RPBE on r²SCAN geometries gives Ta-site Ga in amorphous Ni₅₀Ta₅₀ (mean over sites) (remark: the same calculation in r2SCAN missed its lab check; a learned potential made the glass; only 2 sites gave a value; sites were chosen for an easy hop of the host's atom) a Q − Q_self for the vacancy hop, with Ta as the self-diffusing atom (barrier difference less binding) of -0.02 eV.